Compound; Symmetry; Functional; Result
cubic perovskite AgMgF3; -; r2SCAN+rVV10; "mass per unit volume 5.33 g/cm3; energy relative to competing phases 16 meV per atom; E_coh per atom 4.31 eV atom⁻¹"
Ni-Zn-Ga compound NiZnGa; P42/mmc; r2SCAN; "mass per unit volume 7.28 g/cm3; energy relative to competing phases 42 meV per atom; E_coh per atom 3.28 eV atom⁻¹; total density of states (TDOS) at E_F 0.37 per eV per atom"